Formula & Space group & Case & Method & Remark & Result \\
\hline
(0001)-oriented Cu$_{2}$Ni$_{3}$Ge$_{2}$ surface & R$\bar{3}$m & film thickness 12.3 Å & r2SCAN & - & average distance from each atom to its closest neighbor 2.359 Å; geometric slab thickness excluding atomic radii 10.82 Å; closest atom–atom distance 2.300 Å \\
TaWAu & - & (100)-oriented slab, thickness ≈ 8 Å, Cu substituted for the outermost Au & PBEsol & - & average distance from each atom to its closest neighbor 2.655 Å; thickness t measured between outermost atomic centres 6.451 Å; shortest interatomic distance between a substituted site and the remainder of the film 2.589 Å \\
(10$\bar{1}$0)-oriented TiNb$_{2}$C surface & P6$_{3}$/mmc & film thickness 10.6 Å & r2SCAN & - & average distance from each atom to its closest neighbor 2.306 Å; geometric slab thickness excluding atomic radii 9.309 Å; closest atom–atom distance 2.111 Å \\
Ca3Mg4Y2 & - & (0001) film, about 10 Å thick (on the ordered crystal's own axes), with Ba for the outermost Ca & PBEsol & - & average distance from each atom to its closest neighbor 3.304 Å; thickness t measured between outermost atomic centres 9.660 Å; shortest interatomic distance between a substituted site and the remainder of the film 3.587 Å \\
(100)-oriented ScRhCoSi$_{2}$ surface & I$\bar{4}$m2 & film thickness 3.8 Å & r2SCAN & - & average distance from each atom to its closest neighbor 2.332 Å; geometric slab thickness excluding atomic radii 3.147 Å; closest atom–atom distance 2.215 Å \\
(100)-oriented ScRu$_{4}$Sn$_{3}$ surface & I4/mmm & film thickness 4.5 Å & r2SCAN & - & average distance from each atom to its closest neighbor 2.676 Å; geometric slab thickness excluding atomic radii 2.642 Å; closest atom–atom distance 2.671 Å \\
TiSn$_{3}$S$_{2}$Se$_{6}$ & Cm & 2D sheet, 1L nanosheet & HSE06+D3 & - & average distance from each atom to its closest neighbor 2.593 Å; thickness t measured between outermost atomic centres 3.191 Å; unit-cell edge length a 3.713 Å; lattice constant b 12.91 Å \\
Nb6Mo & C2/m & (100) surface, 10.2 Å film & r2SCAN & - & average distance from each atom to its closest neighbor 2.746 Å; geometric slab thickness excluding atomic radii 8.908 Å; closest atom–atom distance 2.602 Å \\
(001)-oriented ZrAg$_{4}$ surface & Immm & film thickness 7.3 Å & r2SCAN & - & average distance from each atom to its closest neighbor 2.856 Å; geometric slab thickness excluding atomic radii 5.710 Å; closest atom–atom distance 2.855 Å \\
(10$\bar{1}$0)-oriented RhPt$_{3}$ surface & R$\bar{3}$m & film thickness 7.9 Å & r2SCAN & - & average distance from each atom to its closest neighbor 2.658 Å; geometric slab thickness excluding atomic radii 6.925 Å; closest atom–atom distance 2.606 Å \\
LuAlSi & Cmcm & (110) surface, 14.7 Å film & r2SCAN & - & average distance from each atom to its closest neighbor 2.678 Å; geometric slab thickness excluding atomic radii 13.94 Å; closest atom–atom distance 2.602 Å \\
(010)-oriented Ti$_{3}$Ir$_{2}$CuGaAl$_{2}$ surface & Amm2 & film thickness 18.6 Å & r2SCAN & - & average distance from each atom to its closest neighbor 2.552 Å; geometric slab thickness excluding atomic radii 16.89 Å; closest atom–atom distance 2.469 Å \\
(100)-oriented Hf$_{4}$AlP surface & I422 & film thickness 16.3 Å & r2SCAN & - & average distance from each atom to its closest neighbor 2.698 Å; geometric slab thickness excluding atomic radii 14.83 Å; closest atom–atom distance 2.591 Å \\
Ca2Mg2Cu & - & (11-20) film, about 8 Å thick (on the ordered crystal's own axes), with Sr for the outermost Ca & PBEsol & - & average distance from each atom to its closest neighbor 2.763 Å; thickness t measured between outermost atomic centres 5.812 Å; shortest interatomic distance between a substituted site and the remainder of the film 3.012 Å \\
Ti3Fe2Pd & - & (110) film, about 8 Å thick (on the ordered crystal's own axes), with Mn for the outermost Fe & PBEsol & - & average distance from each atom to its closest neighbor 2.486 Å; thickness t measured between outermost atomic centres 6.242 Å; shortest interatomic distance between a substituted site and the remainder of the film 2.361 Å \\
(110)-oriented Zr$_{2}$VN$_{2}$ surface & C2/m & film thickness 4.1 Å & r2SCAN & - & average distance from each atom to its closest neighbor 2.004 Å; geometric slab thickness excluding atomic radii 3.529 Å; closest atom–atom distance 1.920 Å \\
(110)-oriented Sc$_{3}$Pd$_{2}$Cu surface & P4/mmm & film thickness 4.6 Å & r2SCAN & - & average distance from each atom to its closest neighbor 2.625 Å; geometric slab thickness excluding atomic radii 2.393 Å; closest atom–atom distance 2.592 Å \\
(010)-oriented Y$_{4}$Co$_{4}$Ga surface & C2/m & film thickness 6.0 Å & PBEsol & - & average distance from each atom to its closest neighbor 2.471 Å; geometric slab thickness excluding atomic radii 4.247 Å; closest atom–atom distance 2.222 Å \\
(101)-oriented PdZnIn$_{4}$ surface & P4/mmm & film thickness 3.7 Å & r2SCAN & - & average distance from each atom to its closest neighbor 2.711 Å; geometric slab thickness excluding atomic radii 1.644 Å; closest atom–atom distance 2.689 Å \\
In2Ga2P3As & P3m1 & (11-20) surface, 8.0 Å film & HSE06 & - & average distance from each atom to its closest neighbor 2.418 Å; geometric slab thickness excluding atomic radii 6.997 Å; closest atom–atom distance 2.293 Å \\
Cs2SnBrI3 & Immm & (100) surface, 11.5 Å film & HSE06 & - & average distance from each atom to its closest neighbor 3.224 Å; geometric slab thickness excluding atomic radii 9.398 Å; closest atom–atom distance 2.716 Å \\
(110)-oriented CrRu$_{5}$Al$_{4}$ surface & P4/mmm & film thickness 4.2 Å & r2SCAN & doubtful & average distance from each atom to its closest neighbor 2.526 Å; geometric slab thickness excluding atomic radii 2.391 Å; closest atom–atom distance 2.515 Å \\
AgNiO$_{2}$ (silver nickelate) & - & (001)-oriented slab, approximately 7 Å thick, indexed in the ordered unit cell, with Na on the outermost Ag sites & PBEsol & - & average distance from each atom to its closest neighbor 1.936 Å; thickness t measured between outermost atomic centres 5.447 Å; shortest interatomic distance between a substituted site and the remainder of the film 2.203 Å \\
SrLaAu3 & Cmcm & (001) surface, 4.6 Å film & r2SCAN & - & average distance from each atom to its closest neighbor 2.939 Å; geometric slab thickness excluding atomic radii 2.852 Å; closest atom–atom distance 2.824 Å \\